1. tetragonal BiCa<sub>2</sub>NSr (P4/mmm), O substitutional on Bi, defect formation energy minimized over growth conditions: r2SCAN+rVV10 with HSE06 band edges formation energy with Fermi level in mid gap 2.16 eV